Calculated properties

compound & case & functional & r_min(Sn–W) measured from the solute [Å] & atoms-in-molecules (AIM) charge of the Sn solute atom [e] & Voronoi volume of the Sn solute [Å^3] \\
\hline
tin solute at the Σ5 (210)[001] coincidence-site-lattice symmetric tilt boundary in bcc tungsten & lowest-energy site, one solute atom per 0.90 nm² & DFT-r2SCAN & 2.90 & -0.05 & 19.8 \\